Formula, Symmetry, System, Theory, Ionization potential [eV]
ZnWO4, -, "thin (001)-oriented layer, film thickness ca. 8 Å, Miller indices {101} referred to the underlying tetragonal lattice", DFT (PBEsol), 7.11
AlBN2, R3m, "(11-20) facet, 7.1-Å-thick slab", HSE06 hybrid DFT, 5.57
CsAgSe4, P212121, "(100) facet, 8.6-Å-thick slab", HSE06 hybrid DFT, 4.69
RhAsP, P21/c, "(100) surface, 10.9 Å film", HSEsol, 5.51
GaSnTe, R-3m, "two-dimensional structure, number of layers: 1", HSE12, 4.60
Al2SiS, I-42d, "(110) facet, 11.7-Å-thick slab", DFT (PBEsol), 5.16
CsAcS2, R3m, "(11-20) facet, 6.6-Å-thick slab", HSE06 hybrid DFT, 4.31
In3Al2P3As2, Imm2, "(100) facet, 6.1-Å-thick slab", r2SCAN meta-GGA, 5.29
YScCTe, P63mc, "(11-20) facet, 7.3-Å-thick slab", GAM, 4.61
BeO, F-43m, "(110) facet, 13.4-Å-thick slab", r2SCAN meta-GGA, 7.54
HgZnS2, -, "(11-20) film, about 8 Å thick (on the ordered crystal's own axes)", r2SCAN meta-GGA, 6.09
GdOCl, P4/nmm, "(100) facet, 9.7-Å-thick slab", HSE06 hybrid DFT, 6.57